First-principles data

- Co7Al3 (space group C2/m), (010) face: r2SCAN meta-GGA work function Φ 4.84 eV
- Heusler Ru2HfSn, (100) face: r²SCAN+rVV10 work function Φ 3.57 eV
- lanthanum monosilicide (space group Cmcm), (010) face: r2SCAN meta-GGA work function Φ 2.22 eV
- TiVMoN3 (space group P21/m), (20-1) face: r2SCAN meta-GGA work function Φ 3.56 eV
- TaW7 (space group P4/mmm), (312) face: r2SCAN meta-GGA work function Φ 4.25 eV
- Ti5Ge4 (space group Pnma), (031) face: r2SCAN meta-GGA work function Φ 4.20 eV
- Bi8Se (space group P-3m1), (01-13) face: r²SCAN+D4 work function Φ 4.21 eV
- FeCu2Al7 (space group P4/mnc), (110) surface, no spin: r2SCAN meta-GGA work function Φ 4.00 eV
- Hf2NSe2 (space group R-3m), (0001) face: vdW-DF-cx work function Φ 5.41 eV
- AlTi2TaN4 (space group P63/mmc), (10-10) surface: DFT (PBEsol) work function Φ 3.39 eV
- CaMg2Pt (space group Pnma), (010) face: r2SCAN meta-GGA work function Φ 3.28 eV
- Mo3B2 (space group P4/mbm), (211) face: r2SCAN meta-GGA work function Φ 4.42 eV
- HfZr2C2 (space group C2/c), (131) face: r2SCAN meta-GGA work function Φ 3.50 eV
- YPd2Ga (space group P63/mmc), (10-12) face: DFT (PBEsol) work function Φ 3.78 eV
- Li5Bi4S9 (space group I4/mmm), (101) face: r²SCAN+rVV10 work function Φ 5.02 eV
- MgPt2Al2 (space group I4/mmm), (112) surface: DFT (PBEsol) work function Φ 4.13 eV